Simulation summary

At the PBE+U level, Cr1 O3 Sc1 in R3c, No. 161 (spin-polarized, FM) shows a magnetic moment of 0.60 μB/atom.

At the PBEsol level, B5 N2 P3 in R3m, No. 160 shows a formation energy of -0.31 eV/atom.